CoFeO3 in No. 161 / r²SCAN+U / volume: 9.3 Å³/atom
K6CrMoO7F4 in No. 156 / r²SCAN / volume: 17.6 Å³/atom